First-principles data

compound & system & theory & Cu-F distance [Å] & d_min(Cu–OH2) [Å] & maximum Cu–O(water) bond length [Å] \\
\hline
uncharged aqueous species [CuF2(H2O)4] & oct., spin mult. 2 & B3LYP-D4/C-PCM with no outer waters & 1.877 & 2.236 & 2.261 \\